When interstitial O near the interface of amorphous SiO2 on amorphous InGaZnO4 (1.8 Å into the amorphous SiO2 from interface 1, bonded to 2 Si at charge +2, bonded to 2 Si at charge -2) is calculated with DFT (r2SCAN) (remark: one site in one model; a metastable level in HSE06; includes a wider rearrangement of the stack; the defect moves or rebonds away from this site; not converged with the cell's size; an unsure charge correction; its depth differs with its charge; the same calculation in HSE06 missed its lab check), the (+2/+1) charge transition level above the VBM of amorphous InGaZnO4 is 0.51 eV.